## Zn₂AgGa in P4/mmm, #123
SCAN+rVV10 results
calculated energy gap: 0.00 eV

## Na₂PbSnCl₆ in R3, #146
PBE0 results
calculated direct gap E_g,dir: 5.023 eV

## MgYAu2Cd2 in P-3m1, +1% biaxial strain in the (0001) plane
HSE06 results
density of states within about 0.2 eV of the Fermi energy: 0.400 states/eV per atom
E(ε) − E(0): 2.570 meV per atom
⟨σ_∥⟩ (tension positive): 1.922 GPa

## Mg₄Sn₃GeSb₈ in P1, #1
LDA results
remark: doubtful: the gap is so narrow that the bands may be inverted
electron band mass: 0.03 m0

## BaIr₂Co in R3m, #160
vdW-DF-C09 results
magnetic moment per atom: 0.50 μB/atom

## SrPb5Te6 in C2/m, at 1.5 GPa
r2SCAN results
remark: without LO-TO splitting
top zone-centre optical mode: 132 cm-1

## Mg₂VO₄ in C2/m, #12
r2SCAN results
highest spin moment of any atom: 0.862 μ_B

## Ge₅SSe₂Te₂ in R3m, #160, +1% equibiaxial strain in (0001)
r2SCAN results
calculated energy gap: 0.41 eV